Simulation summary

r2SCAN+rVV10 run on otherwise H-terminated Ge(001)-(2×1), reaction GeCl2(g) → GeCl2* (addition to dangling bonds; the Ge atom bridges the two sites) at the two atoms of one dimer (bare Ge and bare Ge), 2.56 nm² surface cell finished: length of the new Ge-Ge bond in the product (shorter of two) = 2.44 Å, length of the new Ge-Ge bond in the product (longer of two) = 2.45 Å